DFT results

According to DFT-r2SCAN, the copper gold oxide CuAuO2 (space group R-3m) has an occupation n_3d per Cu atom of 9.0, an occupied Cu 3d band centre relative to EF of -3.77 eV, an occupation n_5d per Au atom of 9.3, an occupied Au 5d band centre relative to EF of -3.81 eV, an occupation n_2p per O atom of 5.0 and an occupied O 2p band centre relative to EF of -4.44 eV.